Relaxed structures from a DFT study of these cases:
- Si on Ga's site with added H near the interface of pseudomorphic Al0.25Ga0.75N on GaN(0001)
- Si on Ga's site near the interface of pseudomorphic Al0.25Ga0.75N on GaN(0001)

They can include metastable forms and reference structures, such as a clean host or a free molecule. Learned potentials proposed many of the starting structures, and made any amorphous part.

A periodic cell (Al20Ga139HN160Si, charge +2), relaxed in HSE06:
321
Lattice="12.7344 0 0 0 11.0283 0 0 0 25.7721" pbc="T T T"
N 3.184 1.84 0.661
N 6.375 1.838 0.707
N 9.553 1.834 0.671
N 12.728 1.837 0.71
N 1.588 4.582 0.71
N 4.779 4.582 0.706
N 7.96 4.59 0.711
N 11.144 4.59 0.715
N 6.375 7.344 0.659
N 12.728 7.345 0.662
N 3.184 7.351 0.738
N 9.553 7.352 0.714
N 1.598 10.102 0.74
N 4.773 10.103 0.738
N 7.97 10.107 0.706
N 11.138 10.108 0.709
Ga 1.594 0.936 1.306
Ga 4.775 0.938 1.305
Ga 7.968 0.918 1.326
Ga 11.137 0.918 1.331
Ga 3.184 3.669 1.325
Ga 6.374 3.672 1.336
Ga 9.552 3.666 1.328
Ga 12.729 3.67 1.341
Ga 1.57 6.42 1.306
Ga 4.798 6.419 1.303
Ga 7.962 6.429 1.325
Ga 11.143 6.429 1.329
Ga 3.187 9.184 1.346
Ga 6.388 9.173 1.303
Ga 9.554 9.186 1.34
Ga 12.718 9.173 1.306
N 1.59 0.944 3.274
N 7.965 0.913 3.293
N 11.144 0.911 3.303
N 4.78 0.95 3.272
N 3.184 3.67 3.296
N 6.377 3.674 3.297
N 9.553 3.669 3.294
N 12.728 3.667 3.305
N 1.563 6.408 3.273
N 4.805 6.407 3.267
N 7.964 6.429 3.291
N 11.146 6.429 3.298
N 6.402 9.172 3.268
N 9.558 9.184 3.304
N 12.711 9.172 3.274
N 3.192 9.182 3.409
Ga 3.186 7.238 3.826
Ga 1.514 10.151 3.827
Ga 4.873 10.159 3.826
Ga 3.183 1.839 3.926
Ga 6.385 1.847 3.922
Ga 9.552 1.837 3.928
Ga 12.726 1.84 3.932
Ga 1.583 4.574 3.923
Ga 4.786 4.574 3.923
Ga 7.967 4.594 3.923
Ga 11.139 4.592 3.927
Ga 6.379 7.342 3.92
Ga 9.553 7.345 3.925
Ga 12.727 7.345 3.928
Ga 7.979 10.107 3.925
Ga 11.136 10.105 3.932
Ga 3.212 9.171 5.74
N 3.185 7.298 5.826
N 1.579 10.113 5.83
N 4.822 10.129 5.826
N 0.016 1.819 5.908
N 3.174 1.82 5.901
N 6.367 1.835 5.885
N 9.554 1.835 5.889
N 1.591 4.59 5.887
N 4.772 4.588 5.888
N 7.96 4.593 5.886
N 11.149 4.593 5.892
N 6.364 7.349 5.882
N 9.554 7.348 5.888
N 0.008 7.363 5.903
N 7.965 10.103 5.89
N 11.164 10.099 5.908
Ga 1.597 0.893 6.524
Ga 4.78 0.923 6.515
Ga 7.961 0.917 6.52
Ga 11.139 0.917 6.524
Ga 0 3.668 6.523
Ga 3.18 3.671 6.52
Ga 6.371 3.675 6.52
Ga 9.551 3.676 6.521
Ga 1.587 6.422 6.516
Ga 4.784 6.425 6.517
Ga 7.962 6.428 6.52
Ga 11.142 6.43 6.522
Ga 0.023 9.192 6.524
Ga 6.377 9.179 6.517
Ga 9.557 9.182 6.523
H 2.97 9.308 7.743
N 1.579 0.757 8.544
N 4.766 0.912 8.471
N 7.951 0.919 8.476
N 11.135 0.919 8.48
N 3.165 3.645 8.479
N 0.006 3.652 8.482
N 6.357 3.683 8.478
N 9.55 3.686 8.478
N 1.59 6.431 8.474
N 7.951 6.442 8.476
N 4.744 6.453 8.475
N 11.161 6.455 8.481
N 6.332 9.194 8.475
N 9.566 9.19 8.483
N 0.13 9.275 8.545
N 3.022 9.278 8.751
Ga 3.188 1.818 9.136
Ga 6.368 1.847 9.12
Ga 9.538 1.848 9.119
Ga 12.707 1.828 9.136
Ga 1.585 4.581 9.126
Ga 4.762 4.589 9.119
Ga 7.955 4.602 9.12
Ga 11.143 4.598 9.12
Ga 9.548 7.349 9.125
Ga 0.015 7.351 9.137
Ga 6.358 7.351 9.124
Ga 7.955 10.112 9.119
Ga 11.131 10.131 9.136
Ga 3.157 7.298 9.177
Si 1.518 10.147 9.21
Ga 4.808 10.152 9.176
N 1.557 10.126 10.965
N 3.174 1.834 11.072
N 6.356 1.837 11.069
N 9.542 1.84 11.066
N 12.723 1.837 11.075
N 1.586 4.598 11.073
N 4.761 4.599 11.069
N 7.953 4.599 11.07
N 11.135 4.599 11.069
N 3.171 7.348 11.099
N 6.356 7.354 11.068
N 9.544 7.351 11.073
N 12.732 7.356 11.072
N 4.769 10.117 11.098
N 7.945 10.11 11.068
N 11.134 10.114 11.075
Ga 1.58 0.948 11.726
Ga 4.772 0.932 11.741
Ga 7.952 0.922 11.72
Ga 11.123 0.926 11.729
Ga 3.177 3.679 11.725
Ga 6.361 3.679 11.708
Ga 9.541 3.677 11.719
Ga 12.723 3.683 11.713
Ga 1.576 6.426 11.742
Ga 4.778 6.429 11.735
Ga 7.949 6.434 11.721
Ga 11.131 6.433 11.723
Ga 3.181 9.188 11.711
Ga 6.367 9.184 11.734
Ga 9.534 9.188 11.711
Ga 12.7 9.181 11.726
N 6.358 3.678 13.648
N 3.163 9.198 13.636
N 9.543 9.191 13.649
N 1.613 0.929 13.662
N 4.737 0.939 13.681
N 7.98 0.937 13.671
N 11.104 0.937 13.675
N 3.175 3.64 13.674
N 9.544 3.643 13.671
N 12.728 3.676 13.65
N 1.552 6.449 13.682
N 4.797 6.452 13.68
N 7.921 6.452 13.673
N 11.167 6.453 13.672
N 6.358 9.155 13.679
N 12.732 9.161 13.662
Al 3.176 1.839 14.288
Ga 6.363 1.844 14.303
Al 9.541 1.841 14.285
Ga 12.723 1.841 14.301
Ga 1.582 4.591 14.307
Ga 4.77 4.593 14.304
Ga 7.95 4.595 14.299
Ga 11.136 4.595 14.301
Ga 3.175 7.355 14.301
Al 6.362 7.352 14.29
Ga 9.542 7.354 14.3
Al 12.726 7.352 14.287
Ga 1.583 10.11 14.311
Ga 4.765 10.11 14.301
Ga 7.953 10.111 14.303
Ga 11.13 10.111 14.301
N 3.174 1.837 16.174
N 9.545 1.838 16.173
N 12.73 1.872 16.247
N 7.922 4.577 16.248
N 11.168 4.578 16.248
N 3.177 7.39 16.247
N 6.361 7.352 16.177
N 9.545 7.387 16.248
N 12.728 7.355 16.173
N 4.736 10.09 16.247
N 7.983 10.092 16.25
N 11.107 10.091 16.247
N 6.361 1.873 16.25
N 1.556 4.578 16.252
N 4.798 4.577 16.251
N 1.615 10.092 16.251
Ga 1.592 0.924 16.863
Ga 4.761 0.923 16.858
Ga 7.96 0.924 16.859
Ga 11.128 0.923 16.858
Ga 3.177 3.667 16.861
Al 6.361 3.676 16.855
Ga 9.544 3.668 16.857
Al 12.728 3.676 16.855
Ga 1.578 6.439 16.859
Ga 4.777 6.438 16.859
Ga 7.946 6.437 16.859
Ga 11.144 6.438 16.858
Al 3.177 9.19 16.858
Ga 6.361 9.181 16.859
Al 9.544 9.19 16.854
Ga 12.727 9.181 16.863
N 6.362 3.675 18.743
N 12.73 3.674 18.742
N 3.178 9.189 18.745
N 9.547 9.19 18.742
N 1.62 0.936 18.814
N 4.738 0.936 18.811
N 7.987 0.937 18.811
N 11.106 0.936 18.81
N 3.179 3.637 18.813
N 9.546 3.638 18.809
N 1.555 6.452 18.811
N 4.802 6.452 18.812
N 7.922 6.451 18.811
N 11.172 6.451 18.811
N 6.361 9.152 18.812
N 12.73 9.152 18.814
Al 3.179 1.836 19.417
Ga 6.362 1.845 19.415
Al 9.547 1.837 19.413
Ga 12.73 1.845 19.417
Ga 1.58 4.59 19.415
Ga 4.778 4.591 19.416
Ga 7.949 4.59 19.414
Ga 11.145 4.59 19.414
Ga 3.179 7.359 19.419
Al 6.363 7.351 19.415
Ga 9.547 7.359 19.414
Al 12.73 7.351 19.417
Ga 1.594 10.104 19.42
Ga 4.764 10.104 19.418
Ga 7.961 10.104 19.415
Ga 11.131 10.104 19.416
N 3.181 1.834 21.307
N 9.549 1.836 21.301
N 6.364 7.351 21.306
N 12.733 7.351 21.308
N 6.364 1.872 21.373
N 12.732 1.873 21.375
N 1.556 4.575 21.374
N 4.805 4.575 21.373
N 7.925 4.574 21.371
N 11.172 4.574 21.371
N 3.181 7.388 21.378
N 9.549 7.387 21.371
N 1.622 10.088 21.378
N 4.739 10.088 21.377
N 7.988 10.088 21.373
N 11.109 10.088 21.374
Ga 1.596 0.92 21.975
Ga 4.766 0.92 21.974
Ga 7.965 0.922 21.969
Ga 11.132 0.922 21.97
Ga 3.181 3.666 21.968
Al 6.366 3.674 21.97
Ga 9.549 3.665 21.971
Al 12.731 3.674 21.972
Ga 1.583 6.435 21.974
Ga 4.78 6.435 21.973
Ga 7.951 6.434 21.969
Ga 11.146 6.434 21.97
Al 3.181 9.188 21.979
Ga 6.365 9.18 21.973
Al 9.549 9.187 21.971
Ga 12.732 9.18 21.974
N 1.623 0.933 23.939
N 4.742 0.933 23.938
N 7.995 0.937 23.929
N 11.106 0.936 23.93
N 3.182 3.633 23.927
N 9.55 3.633 23.932
N 6.368 3.674 23.866
N 12.732 3.673 23.868
N 1.559 6.449 23.939
N 4.806 6.45 23.938
N 7.926 6.449 23.929
N 11.175 6.449 23.93
N 0.001 9.149 23.939
N 6.366 9.15 23.937
N 3.183 9.187 23.881
N 9.551 9.186 23.867
Al 3.183 1.837 24.529
Ga 6.372 1.841 24.519
Al 9.551 1.836 24.536
Ga 12.728 1.841 24.521
Ga 1.586 4.584 24.52
Ga 4.779 4.585 24.518
Ga 7.956 4.59 24.523
Ga 11.145 4.59 24.525
Al 6.371 7.347 24.528
Al 12.73 7.347 24.53
Ga 3.183 7.353 24.531
Ga 9.551 7.354 24.524
Ga 1.596 10.103 24.532
Ga 4.771 10.103 24.531
Ga 7.967 10.106 24.519
Ga 11.134 10.106 24.521

A periodic cell (Al20Ga139HN160Si, charge +2), relaxed in HSE06:
321
Lattice="12.7344 0 0 0 11.0283 0 0 0 25.7721" pbc="T T T"
N -0.001 1.843 0.71
N 3.187 1.841 0.667
N 6.367 1.843 0.714
N 9.55 1.84 0.668
N 1.592 4.599 0.723
N 4.779 4.596 0.712
N 7.956 4.596 0.711
N 11.144 4.6 0.721
N 0.001 7.354 0.681
N 3.183 7.354 0.72
N 6.367 7.357 0.668
N 9.553 7.356 0.721
N 1.592 10.111 0.721
N 4.777 10.113 0.711
N 7.96 10.112 0.712
N 11.143 10.111 0.721
Ga 1.598 0.931 1.316
Ga 4.773 0.924 1.327
Ga 7.962 0.924 1.325
Ga 11.137 0.929 1.322
Ga -0.001 3.676 1.334
Ga 3.19 3.672 1.322
Ga 6.368 3.678 1.339
Ga 9.546 3.673 1.321
Ga 1.588 6.44 1.333
Ga 4.784 6.436 1.322
Ga 7.951 6.436 1.321
Ga 11.148 6.439 1.333
Ga 3.191 9.194 1.328
Ga 6.368 9.188 1.326
Ga 9.546 9.195 1.333
Ga 12.733 9.187 1.328
N 1.596 0.933 3.284
N 4.774 0.922 3.297
N 7.96 0.924 3.292
N 11.141 0.93 3.292
N 0 3.672 3.297
N 3.191 3.673 3.29
N 6.367 3.68 3.301
N 9.546 3.677 3.287
N 1.589 6.441 3.324
N 4.781 6.435 3.289
N 7.954 6.436 3.286
N 11.151 6.441 3.321
N -0.001 9.19 3.317
N 3.193 9.196 3.289
N 6.367 9.192 3.295
N 9.546 9.198 3.296
Ga 0.003 1.836 3.917
Ga 3.188 1.841 3.921
Ga 6.369 1.843 3.918
Ga 9.545 1.844 3.918
Ga 1.597 4.58 3.897
Ga 4.778 4.599 3.919
Ga 7.958 4.599 3.917
Ga 11.14 4.582 3.901
Ga 0.001 7.359 3.929
Ga 3.203 7.364 3.9
Ga 6.369 7.356 3.919
Ga 9.535 7.361 3.9
Ga 1.609 10.126 3.874
Ga 4.782 10.115 3.92
Ga 7.953 10.117 3.919
Ga 11.128 10.124 3.898
N 1.62 10.135 5.839
N 0.01 1.83 5.897
N 3.184 1.833 5.897
N 6.367 1.844 5.883
N 9.545 1.844 5.882
N 1.599 4.569 5.862
N 4.773 4.602 5.888
N 7.959 4.602 5.883
N 11.143 4.573 5.869
N 3.211 7.378 5.875
N 6.369 7.359 5.884
N 9.528 7.365 5.864
N 4.77 10.11 5.897
N 7.956 10.113 5.887
N 11.127 10.132 5.874
N 0.007 7.373 6.022
Ga 1.684 6.382 6.428
Ga 11.061 6.392 6.44
Ga 0.016 9.308 6.405
Ga 1.603 0.918 6.507
Ga 4.786 0.923 6.513
Ga 7.955 0.923 6.515
Ga 11.13 0.942 6.512
Ga 0.004 3.671 6.511
Ga 3.197 3.667 6.515
Ga 6.368 3.681 6.515
Ga 9.538 3.673 6.516
Ga 4.793 6.438 6.516
Ga 7.946 6.435 6.516
Ga 3.178 9.209 6.501
Ga 6.367 9.193 6.515
Ga 9.542 9.196 6.51
N 1.632 6.412 8.42
N 11.14 6.443 8.433
Ga 0.034 7.394 8.354
N 1.593 0.765 8.523
N 4.776 0.921 8.471
N 7.96 0.923 8.473
N 11.142 0.924 8.47
N 0.013 3.656 8.475
N 3.169 3.654 8.475
N 6.363 3.688 8.476
N 9.56 3.692 8.475
N 7.964 6.445 8.476
N 4.754 6.456 8.477
N 6.345 9.195 8.476
N 9.577 9.193 8.474
N 0.132 9.311 8.467
N 3.045 9.266 8.521
Ga 3.198 1.821 9.121
Ga 6.371 1.847 9.115
Ga 9.544 1.85 9.113
Ga 12.724 1.819 9.123
Ga 1.591 4.582 9.121
Ga 4.767 4.598 9.114
Ga 7.96 4.604 9.117
Ga 11.155 4.594 9.119
Ga 3.169 7.359 9.127
Ga 6.366 7.355 9.117
Ga 9.551 7.36 9.124
Si 1.599 10.115 9.105
Ga 4.773 10.132 9.122
Ga 7.955 10.116 9.113
Ga 11.141 10.136 9.12
H 12.675 7.186 10.297
N 1.581 10.102 10.892
N -0.001 1.833 11.064
N 3.182 1.831 11.058
N 6.365 1.835 11.066
N 9.55 1.837 11.06
N 1.594 4.597 11.068
N 4.767 4.596 11.065
N 7.96 4.597 11.069
N 11.141 4.6 11.069
N 3.173 7.346 11.066
N 9.555 7.345 11.073
N 6.364 7.353 11.062
N 4.771 10.109 11.063
N 7.958 10.107 11.064
N 11.149 10.11 11.06
N 12.728 7.329 11.291
Ga 1.593 0.93 11.693
Ga 4.78 0.921 11.72
Ga 7.958 0.919 11.715
Ga 11.132 0.927 11.721
Ga 3.188 3.668 11.718
Ga 6.366 3.676 11.704
Ga 9.543 3.668 11.718
Ga 12.732 3.677 11.714
Ga 4.784 6.43 11.718
Ga 7.947 6.432 11.72
Ga 3.189 9.185 11.684
Ga 6.369 9.186 11.716
Ga 9.545 9.187 11.71
Ga 12.726 9.226 11.723
Ga 1.64 6.394 11.782
Ga 11.078 6.395 11.797
N 1.62 0.92 13.639
N -0.001 3.673 13.649
N 6.364 3.676 13.644
N 3.168 9.193 13.618
N 9.552 9.187 13.647
N 4.744 0.934 13.665
N 7.987 0.934 13.666
N 11.111 0.933 13.666
N 3.18 3.636 13.667
N 9.55 3.639 13.669
N 1.57 6.44 13.705
N 11.158 6.441 13.717
N 4.801 6.451 13.667
N 7.926 6.45 13.671
N 0.009 9.162 13.657
N 6.363 9.154 13.666
Ga -0.001 1.833 14.293
Al 3.183 1.832 14.275
Ga 6.367 1.84 14.296
Al 9.546 1.836 14.283
Ga 1.591 4.58 14.317
Ga 4.775 4.592 14.298
Ga 7.954 4.592 14.299
Ga 11.139 4.578 14.321
Al -0.001 7.35 14.294
Ga 3.189 7.358 14.308
Al 6.364 7.351 14.283
Ga 9.536 7.356 14.32
Ga 1.595 10.108 14.308
Ga 4.77 10.107 14.29
Ga 7.957 10.109 14.297
Ga 11.137 10.109 14.301
N 3.178 1.834 16.163
N 9.55 1.836 16.171
N 0.001 1.869 16.24
N 6.364 1.872 16.244
N 4.802 4.577 16.245
N 7.927 4.576 16.247
N -0.001 7.355 16.176
N 3.184 7.391 16.249
N 6.365 7.351 16.17
N 1.622 10.091 16.247
N 4.74 10.089 16.238
N 7.987 10.091 16.245
N 11.112 10.089 16.245
N 1.56 4.573 16.257
N 11.172 4.572 16.261
N 9.546 7.388 16.26
Ga 1.598 0.923 16.862
Ga 4.765 0.921 16.853
Ga 7.964 0.922 16.857
Ga 11.134 0.923 16.858
Al -0.001 3.67 16.861
Ga 3.184 3.663 16.86
Al 6.365 3.675 16.852
Ga 9.546 3.664 16.864
Ga 1.584 6.437 16.861
Ga 4.782 6.436 16.86
Ga 7.946 6.435 16.863
Ga 11.148 6.436 16.863
Al 3.184 9.191 16.859
Ga 6.364 9.18 16.856
Al 9.547 9.191 16.858
Ga 12.732 9.182 16.865
N -0.001 3.673 18.746
N 6.365 3.676 18.74
N 3.182 9.191 18.744
N 9.55 9.191 18.744
N 1.623 0.937 18.811
N 4.741 0.937 18.805
N 7.99 0.938 18.808
N 11.11 0.937 18.809
N 3.183 3.637 18.81
N 9.548 3.638 18.813
N 1.558 6.452 18.811
N 4.806 6.452 18.81
N 7.924 6.451 18.813
N 11.174 6.452 18.813
N -0.001 9.153 18.813
N 6.365 9.153 18.808
Al 3.183 1.837 19.416
Ga 6.365 1.846 19.414
Al 9.549 1.837 19.416
Ga 12.733 1.845 19.421
Ga 1.585 4.59 19.418
Ga 4.781 4.591 19.417
Ga 7.95 4.59 19.419
Ga 11.148 4.59 19.419
Al -0.001 7.352 19.419
Ga 3.183 7.36 19.419
Al 6.365 7.353 19.416
Ga 9.549 7.36 19.419
Ga 1.598 10.105 19.421
Ga 4.768 10.106 19.417
Ga 7.964 10.106 19.417
Ga 11.134 10.106 19.42
N 3.183 1.839 21.304
N 9.55 1.838 21.304
N 0 7.353 21.307
N 6.366 7.353 21.304
N -0.001 1.876 21.377
N 6.366 1.876 21.37
N 1.559 4.578 21.375
N 4.806 4.577 21.373
N 7.926 4.577 21.375
N 11.174 4.578 21.376
N 3.182 7.39 21.375
N 9.551 7.39 21.375
N 1.623 10.091 21.376
N 4.742 10.091 21.373
N 7.991 10.091 21.373
N 11.11 10.091 21.376
Ga 1.599 0.924 21.975
Ga 4.768 0.924 21.972
Ga 7.965 0.924 21.972
Ga 11.134 0.923 21.975
Al -0.001 3.678 21.977
Ga 3.183 3.668 21.974
Al 6.366 3.676 21.974
Ga 9.55 3.668 21.974
Ga 1.584 6.438 21.976
Ga 4.782 6.438 21.974
Ga 7.951 6.439 21.974
Ga 11.149 6.439 21.976
Ga -0.001 9.182 21.977
Al 3.183 9.191 21.977
Ga 6.367 9.183 21.973
Al 9.55 9.191 21.977
N 1.626 0.94 23.935
N 4.742 0.941 23.931
N 7.992 0.941 23.932
N 11.108 0.939 23.934
N 3.182 3.639 23.934
N 9.551 3.639 23.934
N 0 3.68 23.874
N 6.367 3.677 23.869
N 1.557 6.455 23.938
N 4.809 6.455 23.934
N 7.925 6.455 23.934
N 11.178 6.455 23.937
N 0 9.151 23.938
N 3.183 9.191 23.875
N 6.367 9.153 23.931
N 9.551 9.192 23.874
Ga -0.001 1.845 24.523
Al 3.185 1.84 24.535
Ga 6.367 1.845 24.526
Al 9.55 1.84 24.536
Ga 1.588 4.595 24.53
Ga 4.78 4.594 24.525
Ga 7.954 4.594 24.524
Ga 11.146 4.596 24.529
Al 0 7.353 24.542
Ga 3.183 7.357 24.528
Al 6.367 7.355 24.535
Ga 9.551 7.358 24.529
Ga 1.595 10.108 24.529
Ga 4.773 10.11 24.524
Ga 7.962 10.11 24.525
Ga 11.138 10.109 24.529

A periodic cell (Al20Ga139HN160Si, charge +1, net moment 1 μB), relaxed in HSE06:
321
Lattice="12.7344 0 0 0 11.0283 0 0 0 25.7721" pbc="T T T"
N 3.184 1.837 0.669
N 6.366 1.839 0.715
N 9.55 1.837 0.67
N 12.732 1.839 0.713
N 1.589 4.593 0.717
N 4.776 4.593 0.714
N 7.956 4.593 0.713
N 11.144 4.593 0.714
N -0.001 7.35 0.669
N 3.182 7.352 0.714
N 6.365 7.351 0.67
N 9.55 7.354 0.714
N 1.593 10.107 0.714
N 4.773 10.108 0.714
N 7.96 10.107 0.714
N 11.139 10.108 0.714
Ga 1.595 0.923 1.327
Ga 4.769 0.921 1.333
Ga 7.963 0.921 1.332
Ga 11.137 0.921 1.333
Ga 3.183 3.668 1.333
Ga 6.366 3.676 1.345
Ga 9.55 3.67 1.332
Ga 12.732 3.674 1.346
Ga 1.586 6.435 1.333
Ga 4.779 6.435 1.333
Ga 7.953 6.435 1.331
Ga 11.146 6.435 1.333
Ga 3.184 9.188 1.34
Ga 6.366 9.184 1.332
Ga 9.549 9.189 1.346
Ga 12.731 9.183 1.327
N 1.592 0.921 3.291
N 4.771 0.919 3.299
N 7.96 0.919 3.295
N 11.141 0.919 3.299
N 3.183 3.669 3.297
N 6.365 3.676 3.302
N 9.55 3.674 3.294
N 12.732 3.671 3.305
N 1.589 6.434 3.299
N 4.774 6.433 3.297
N 7.956 6.434 3.293
N 11.145 6.433 3.297
N 3.185 9.188 3.299
N 6.365 9.188 3.297
N 9.55 9.19 3.305
N 12.731 9.186 3.291
Ga 0.001 1.833 3.928
Ga 3.18 1.834 3.931
Ga 6.367 1.838 3.923
Ga 9.549 1.839 3.927
Ga 1.592 4.591 3.92
Ga 4.773 4.594 3.926
Ga 7.959 4.595 3.924
Ga 11.141 4.594 3.926
Ga 9.549 7.349 3.924
Ga 3.183 7.352 3.924
Ga 6.367 7.35 3.928
Ga 12.732 7.353 3.928
Ga 1.59 10.109 3.901
Ga 4.775 10.108 3.924
Ga 7.957 10.109 3.925
Ga 11.142 10.108 3.924
N 0.009 1.826 5.902
N 3.173 1.826 5.903
N 6.365 1.839 5.885
N 9.551 1.839 5.887
N 1.591 4.589 5.881
N 4.769 4.595 5.89
N 7.958 4.595 5.885
N 11.147 4.594 5.89
N 9.551 7.35 5.887
N 0.001 7.363 5.899
N 3.18 7.362 5.897
N 6.365 7.35 5.888
N 1.59 10.108 5.861
N 4.769 10.106 5.895
N 7.958 10.108 5.89
N 11.148 10.106 5.896
Ga 1.59 0.893 6.515
Ga 4.779 0.92 6.515
Ga 7.957 0.92 6.516
Ga 11.137 0.92 6.515
Ga 0.002 3.671 6.516
Ga 3.179 3.671 6.516
Ga 6.366 3.678 6.516
Ga 9.55 3.679 6.517
Ga 1.591 6.424 6.504
Ga 4.773 6.434 6.516
Ga 7.958 6.432 6.517
Ga 11.142 6.434 6.516
Ga 0.013 9.203 6.499
Ga 3.169 9.202 6.498
Ga 6.366 9.187 6.516
Ga 9.55 9.186 6.515
N 1.59 0.75 8.531
N 4.778 0.921 8.473
N 7.957 0.92 8.474
N 11.138 0.921 8.473
N 0.011 3.642 8.479
N 3.171 3.643 8.477
N 6.362 3.685 8.477
N 9.554 3.685 8.475
N 1.591 6.404 8.455
N 4.753 6.449 8.478
N 7.958 6.44 8.475
N 11.162 6.449 8.477
N 6.346 9.191 8.476
N 9.57 9.191 8.479
N 0.114 9.281 8.505
N 3.068 9.281 8.507
Ga 3.191 1.811 9.118
Ga 6.371 1.845 9.112
Ga 9.545 1.846 9.11
Ga 12.725 1.809 9.121
Ga 1.592 4.576 9.114
Ga 4.763 4.593 9.111
Ga 7.959 4.601 9.113
Ga 11.151 4.593 9.111
Ga 3.156 7.35 9.114
Ga 9.553 7.349 9.115
Ga 0.024 7.351 9.111
Ga 6.362 7.351 9.113
Si 1.59 10.086 9.115
Ga 4.774 10.13 9.116
Ga 7.957 10.111 9.11
Ga 11.145 10.13 9.117
H 1.59 8.269 10.016
N 1.589 10.134 10.918
N 3.185 1.838 11.06
N 6.367 1.836 11.066
N 9.549 1.838 11.061
N 12.731 1.835 11.066
N 1.593 4.595 11.067
N 4.771 4.595 11.065
N 7.96 4.597 11.068
N 11.14 4.595 11.065
N 3.194 7.343 11.08
N 9.548 7.349 11.068
N 12.722 7.346 11.075
N 6.368 7.352 11.063
N 4.776 10.114 11.063
N 7.956 10.11 11.064
N 11.145 10.114 11.063
Ga 1.593 0.945 11.697
Ga 4.779 0.924 11.714
Ga 7.96 0.92 11.71
Ga 11.133 0.924 11.715
Ga 3.185 3.678 11.712
Ga 6.368 3.676 11.698
Ga 9.547 3.673 11.71
Ga 12.731 3.68 11.7
Ga 1.589 6.423 11.723
Ga 4.793 6.425 11.718
Ga 7.956 6.433 11.712
Ga 11.127 6.425 11.718
Ga 3.198 9.191 11.685
Ga 6.37 9.186 11.71
Ga 9.546 9.188 11.698
Ga 12.718 9.188 11.697
N 1.621 0.928 13.645
N -0.001 3.675 13.642
N 6.365 3.677 13.642
N 0.009 9.162 13.643
N 3.172 9.198 13.619
N 9.551 9.191 13.641
N 4.745 0.937 13.665
N 7.988 0.936 13.665
N 11.111 0.937 13.666
N 3.182 3.64 13.665
N 9.55 3.642 13.666
N 1.561 6.449 13.669
N 4.805 6.45 13.67
N 7.928 6.451 13.667
N 11.171 6.45 13.669
N 6.364 9.156 13.664
Al 3.183 1.837 14.271
Ga 6.368 1.841 14.29
Al 9.548 1.839 14.275
Ga 12.732 1.839 14.286
Ga 1.589 4.591 14.293
Ga 4.776 4.592 14.292
Ga 7.956 4.595 14.29
Ga 11.142 4.592 14.292
Al -0.001 7.353 14.269
Ga 3.183 7.356 14.284
Al 6.367 7.353 14.277
Ga 9.548 7.354 14.292
Ga 1.592 10.11 14.293
Ga 4.772 10.11 14.285
Ga 7.959 10.109 14.289
Ga 11.139 10.11 14.286
N 3.18 1.837 16.161
N 9.55 1.838 16.166
N 0.001 1.872 16.236
N 6.365 1.873 16.241
N 1.56 4.578 16.242
N 4.803 4.577 16.242
N 7.927 4.577 16.242
N 11.172 4.577 16.242
N -0.001 7.356 16.16
N 3.182 7.391 16.235
N 6.366 7.353 16.167
N 9.55 7.387 16.242
N 1.621 10.092 16.238
N 4.741 10.091 16.235
N 7.988 10.092 16.24
N 11.113 10.091 16.236
Ga 4.766 0.923 16.848
Ga 11.134 0.923 16.848
Al -0.001 3.676 16.845
Ga 3.182 3.667 16.85
Al 6.366 3.676 16.846
Ga 1.583 6.439 16.847
Ga 4.781 6.438 16.849
Ga 11.149 6.438 16.849
Al 3.183 9.19 16.846
Ga 6.365 9.182 16.849
Al 9.55 9.19 16.844
Ga 1.598 0.924 16.852
Ga 7.965 0.923 16.85
Ga 9.549 3.668 16.851
Ga 7.95 6.437 16.851
Ga 12.733 9.182 16.851
N -0.001 3.675 18.735
N 6.366 3.676 18.736
N 3.182 9.19 18.735
N 9.55 9.191 18.734
N 1.623 0.937 18.804
N 4.741 0.937 18.802
N 7.99 0.938 18.804
N 11.11 0.937 18.802
N 3.182 3.638 18.803
N 9.55 3.639 18.804
N 1.558 6.452 18.801
N 4.806 6.452 18.802
N 7.925 6.452 18.804
N 11.175 6.452 18.802
N -0.001 9.153 18.803
N 6.365 9.153 18.803
Al 3.183 1.838 19.41
Ga 6.366 1.846 19.41
Al 9.55 1.838 19.409
Ga 12.733 1.846 19.412
Ga 1.584 4.591 19.41
Ga 4.781 4.591 19.41
Ga 7.951 4.591 19.412
Ga 11.148 4.591 19.41
Al -0.001 7.352 19.41
Ga 3.182 7.36 19.411
Al 6.366 7.352 19.409
Ga 9.55 7.36 19.41
Ga 1.597 10.105 19.412
Ga 4.767 10.105 19.411
Ga 7.965 10.105 19.41
Ga 11.134 10.105 19.411
N 3.183 1.837 21.299
N 9.55 1.837 21.298
N -0.001 7.352 21.298
N 6.366 7.352 21.298
N -0.001 1.875 21.368
N 6.366 1.875 21.367
N 1.558 4.576 21.367
N 4.806 4.576 21.367
N 7.926 4.576 21.369
N 11.174 4.576 21.368
N 3.182 7.389 21.368
N 9.55 7.389 21.367
N 1.623 10.09 21.369
N 4.742 10.09 21.368
N 7.99 10.09 21.367
N 11.109 10.09 21.368
Ga 1.598 0.923 21.972
Ga 4.767 0.923 21.971
Ga 7.965 0.923 21.971
Ga 11.134 0.923 21.972
Al -0.001 3.676 21.973
Ga 3.182 3.667 21.971
Al 6.366 3.675 21.973
Ga 9.55 3.667 21.971
Ga 1.583 6.437 21.972
Ga 4.782 6.437 21.971
Ga 7.95 6.437 21.971
Ga 11.149 6.437 21.971
Al 3.183 9.19 21.973
Ga 6.366 9.181 21.971
Al 9.549 9.19 21.973
Ga 12.733 9.181 21.972
N 1.625 0.938 23.93
N 4.74 0.938 23.929
N 7.992 0.938 23.93
N 11.107 0.938 23.929
N 3.182 3.636 23.93
N 9.55 3.636 23.93
N -0.001 3.676 23.867
N 6.366 3.675 23.867
N 1.556 6.451 23.93
N 4.809 6.452 23.93
N 7.924 6.452 23.93
N 11.175 6.452 23.93
N 6.366 9.15 23.93
N 12.733 9.15 23.93
N 3.183 9.189 23.868
N 9.549 9.189 23.867
Al 3.183 1.837 24.538
Ga 6.366 1.842 24.529
Al 9.55 1.837 24.539
Ga 12.733 1.842 24.528
Ga 1.586 4.591 24.53
Ga 4.779 4.592 24.529
Ga 7.954 4.592 24.529
Ga 11.146 4.592 24.529
Al -0.001 7.351 24.538
Ga 3.183 7.356 24.529
Al 6.366 7.351 24.539
Ga 9.55 7.356 24.529
Ga 1.595 10.106 24.528
Ga 4.771 10.106 24.529
Ga 7.962 10.106 24.529
Ga 11.136 10.106 24.529
